DFT results

According to DFT (r2SCAN), In4 Rh2 Sr1 Y1 [Amm2] has a mean Sr Bader volume of 18.3 Å3, a mean Y Bader volume of 17.5 Å3, a mean Rh Bader volume of 24.0 Å3 and a mean In Bader volume of 24.3 Å3.

According to DFT (r2SCAN), Mo2 W1 [Cmmm] has an absorptive part of the interband relative permittivity at 3 eV of 24 and an absorptive part of the interband relative permittivity at 5 eV of 26.

According to DFT (r2SCAN), Mn1 Rh2 W1 [I4/mmm] has a density of states at the Fermi level of 0.51 per eV per atom.

At the r2SCAN+U level, Ba9 Ca3 Fe8 La4 O30 [P1] shows a mn* at 2° to the bc-plane normal of 11 m0 and an effective mass of electrons at an angle of 2° to the crystallographic b axis of 14 m0.

According to DFT (r2SCAN), F14 Hg3 Na6 [P3] has a depth of the other spin channel's band edge below the valence band maximum of 0.01 eV and an opposite-spin CBM relative to the overall CBM of 2.86 eV.

At the hybrid DFT (HSE06) level, As2 Ba4 Te1 [I4_1/amd] shows a theoretical band gap of 1.26 eV.

According to r2SCAN+rVV10, NiMnSnTe3 [Cmcm] has a volume of 24.5 Å3/atom.

According to DFT (r2SCAN), Y2MgRh4P3 [P-4m2] has a 4d orbital population per Y atom (occupied states) of 2.1, an EF-referenced center of mass of the occupied Y 4d partial DOS of -3.01 eV, a 4d orbital population per Rh atom (occupied states) of 8.3, an EF-referenced center of mass of the occupied Rh 4d partial DOS of -3.15 eV, a 3p orbital population per P atom (occupied states) of 3.7 and an EF-referenced center of mass of the occupied P 3p partial DOS of -4.70 eV.

According to DFT (r2SCAN), TaFeCoAl [F-43m] has a volume dependence of the magnetic moment, ∂ln m/∂ln V of 2.36 and an inverse volume compressibility of 194 GPa.

According to r2SCAN+rVV10, Cs5 Cu1 O2 Se1 [P4/mmm] has a volume of 35.2 Å3/atom.

At the DFT (r2SCAN) level, Cu4 Ni2 Sr1 [I4/mmm] (remark: metallic, and in good metals electrons carry most of the heat) shows a Pugh's ratio B/G of 2.66, a longitudinal sound velocity vL of 4.68 km s⁻¹, a shear sound velocity of 2.34 km s⁻¹, a mean acoustic wave velocity of 2.63 km s⁻¹, a Debye temp. of 324 K and a minimum phonon thermal conductivity of 0.90 W/(m·K).

According to DFT (r2SCAN), Cs1 Ho1 O8 Se2 [P-3] (remark: 4f levels left out) has a distance to the convex hull of 0.0 meV/atom and a mass density of 4.24 g/cc.